Simulation summary

amorphous SiO2 with 4.1 OH per nm², band of the O-H stretch of weakly hydrogen-bonded OH bonded to Hf and Si (one mode per cell) at the reacting site after the step (O)2HfCl2* + H2O → (O)2HfCl(OH)* + HCl (earlier: HfCl4 binds at O-H and loses Cl as HCl, then the grafted group loses Cl as HCl to another O-H), 1.5 nm² cell by PBEsol (remark: not checked against measurements; one small patch, and a learned potential made the glass; the product may have lower forms; rough, from few k-points) -> infrared intensity (per cell, summed over both in-plane directions) 270 km/mol
Si(100)-(2×1) with the dangling bond of each dimer atom saturated by H, band of the antisymmetric Hf-O stretch of O bonded to C and Hf (mixed with the O-C stretch of CH3 bonded to O; one mode per cell) at the reacting site after the step Si-H* + Hf(OMe)4 → Si-Hf(OMe)3* + MeOH, 1.2 nm² cell by r²SCAN+rVV10 (remark: not checked against measurements; the product may have lower forms) -> infrared intensity (per cell, field normal to the surface) 0.1 km/mol
amorphous InGaZnO4 with 6.9 OH per nm², band of the wag of CH2 bonded to C and Zn (mixed with the rock of CH3 bonded to C; one mode per cell) at the reacting site after the step O-H* + ZnEt2 → O-ZnEt* + C2H6, 1.2 nm² cell by rev-vdW-DF2 (remark: not checked against measurements; one small patch, and a learned potential made the glass; the product may have lower forms) -> infrared intensity (per cell, field normal to the surface) 21 km/mol
β-Si₃N₄(0001) surface terminated with 6.0 NH₂ and 6.0 NH per nm², band of the antisymmetric N-H stretch of weakly hydrogen-bonded NH2 bonded to Si (one mode per cell) at the reacting site after the step N-H* + Hf(NEtMe)4 → N-Hf(NEtMe)3* + HNEtMe, 1.5 nm² cell by PBEsol (remark: not checked against measurements; the product may have lower forms) -> infrared intensity (per cell, field normal to the surface) 0.8 km/mol